crystal  case  method  remark  result
amorphous ternary oxide containing indium and gallium in a mole ratio of 1 to 1  Ga atom (bonded to 4 O at 1.82 to 1.93 Å), defect-free, melt-quenched sample 6  r²SCAN  such values missed their lab check; a learned potential made the glass  ⁷¹Ga QCC (C_Q) 19.0 MHz; quadrupole asymmetry parameter η 0.31
amorphous ternary oxide containing gallium and zinc in a mole ratio of 1 to 2  Ga atom (bonded to 4 O at 1.83 to 1.95 Å), defect-free, melt-quenched sample 7  HSE06 on r2SCAN geometries  such values missed their lab check; a learned potential made the glass; the sign means little, as η is near 1  ⁷¹Ga QCC (C_Q) -12.9 MHz
amorphous In-Ga-Zn-O (In:Ga:Zn = 1:4:1)  Ga atom (bonded to 4 O; 3.43 Å from the defect) at interstitial H (charge -1; as a hydroxyl; nearest metals Ga at 2.3 Å, Zn at 2.6 Å, Ga at 2.6 Å, In at 2.8 Å and Zn at 2.9 Å)  LAK on r2SCAN geometries  such values missed their lab check; a learned potential made the glass; metals trap two of the electrons, and in HSE06 such forms are almost never as stable as charge +1; includes a lasting rearrangement of the glass  ⁷¹Ga QCC (C_Q) -13.0 MHz
InGaZnO₄ in the amorphous state  Ga atom (bonded to 4 O; 2.49 Å from the defect) at an O vacancy (charge +2; the missing O was bonded to 1 In, 1 Ga and 2 Zn; nearest metals Zn at 2.2 Å, Zn at 2.4 Å, Ga at 2.5 Å, In at 2.6 Å and Ga at 3.5 Å)  LAK on r2SCAN geometries  such values missed their lab check; a learned potential made the glass; the sign means little, as η is near 1  ⁷¹Ga QCC (C_Q) -16.9 MHz